Computed values

formula  case  theory  remark  molecular adsorption energy (negative if bound) [eV]
methylated a-SiO2 representing SiOCH, with surface densities of 2.8 nm⁻² for Si-CH3 and 1.4 nm⁻² for OH  MoO2Cl2 adsorbed on a full inhibitor layer of acetic acid (bound by AcOH + OH* → C2H3O2* + H2O; 0.7 per nm²), in-plane cell area 1.45 nm²  HSE06-D3(BJ)//r2SCAN+rVV10  not checked against measurements; one patch of a glass that a learned potential made; the slab may have a lower form  -0.65